Simulation summary

Q: What does r2SCAN+U+rVV10 give for monoclinic rubidium copper manganese iodide (Rb2CuMnI6) [Cm]?
A: The plasma frequency is 0.29 eV, the √⟨v_F²⟩ is 1.30 ×10⁵ m/s, the electrical resistivity times electron MFP is 868 ×10⁻¹⁶ Ω m², the plasma frequency along the direction where it is lowest is 0.16 eV, the highest plasma frequency ωp in any direction is 0.35 eV and the best-axis ρλ is 621 ×10⁻¹⁶ Ω m².

Q: What does r²SCAN give for Rb2BaOsO4 [I-4]?
A: The average Bader volume of Rb is 23.0 Å3, the average Bader volume of Ba is 25.3 Å3, the average Bader volume of Os is 19.8 Å3 and the average Bader volume of O is 15.3 Å3.

Q: What does r²SCAN give for monoclinic copper scandium selenide (CuSc6Se5) [C2/m]?
A: The 3d-projected local density of states at the Fermi level per eV per copper atom is 0.092, the 3d-projected local density of states at the Fermi level per eV per scandium atom is 0.45 and the 4p-projected local density of states at the Fermi level per eV per selenium atom is 0.041.

Q: What does r²SCAN give for tetragonal hafnium nickel phosphide (Hf4NiP) [P4/mcc] (remark: metallic, and in good metals electrons carry most of the heat)?
A: The ratio of bulk modulus to shear modulus is 2.14, the longitudinal speed of sound is 4.37 km/s, the shear wave velocity is 2.35 km/s, the Debye-averaged speed of sound is 2.62 km/s, the Debye temperature is 299 K and the κ_min is 0.74 W m⁻¹ K⁻¹.

Task: estimate the r²SCAN result for RaSbO2Br [Cmcm].
Answer: atomic volume 23.9 Å³/atom

Q: What does r2SCAN+rVV10 give for C4H7I2NS2 [Cc]?
A: The ratio of bulk modulus to shear modulus is 2.39, the longitudinal speed of sound is 2.60 km/s, the shear wave velocity is 1.35 km/s, the Debye-averaged speed of sound is 1.51 km/s, the Debye temperature is 183 K and the κ_min is 0.49 W m⁻¹ K⁻¹.

Q: What does HSE give for rhombohedral rubidium potassium gold antimonide (Rb2KAu3Sb2) [R-3m]?
A: The computed band gap Eg is 1.55 eV.

Task: estimate the r²SCAN result for Cu4AgAu [F-43m].
Answer: shortest Cu–Cu distance 2.43 Å, Cu–Ag nearest-neighbor distance 2.85 Å and Cu–Au nearest-neighbor distance 2.85 Å

Task: estimate the r²SCAN result for TiNbCP [P63mc].
Answer: Ti 3d orbital occupancy per atom 2.9, occupied Ti 3d band center relative to the Fermi level -2.90 eV, Nb 4d orbital occupancy per atom 4.1, C 2p orbital occupancy per atom 3.3, occupied C 2p band center relative to the Fermi level -3.91 eV and P 3p orbital occupancy per atom 3.7

Q: What does r²SCAN give for the 119Sn Mössbauer spectrum of Ca8ZnSn2 [C2/m]?
A: The isomer shift at Sn nuclei (CaSnO3 or SnO2 standard) is 1.84 mm/s, the quadrupolar splitting for Sn is -0.48 mm/s, the electric field gradient Vzz at Sn is 5.28 ×10²¹ V/m² and the asymmetry parameter η of the Sn EFG tensor is 0.79.

Task: estimate the r²SCAN result for YAgO2 [P63/mmc].
Answer: electric field gradient Vzz at Ag -20.8 ×10²¹ V/m², asymmetry parameter η of the Ag EFG tensor 0.00, electric field gradient Vzz at Y 11.5 ×10²¹ V/m², asymmetry parameter η of the Y EFG tensor 0.00, electric field gradient Vzz at O 6.18 ×10²¹ V/m² and asymmetry parameter η of the O EFG tensor 0.00

Q: What does r2SCAN+rVV10 give for monoclinic gold aluminum bromide (AuAlBr5) [C2/c]?
A: The Au 5d orbital occupancy per atom is 9.4, the occupied Au 5d band center relative to the Fermi level is -3.74 eV, the Al 3p orbital occupancy per atom is 1.5, the Br 4p orbital occupancy per atom is 5.3 and the occupied Br 4p band center relative to the Fermi level is -2.67 eV.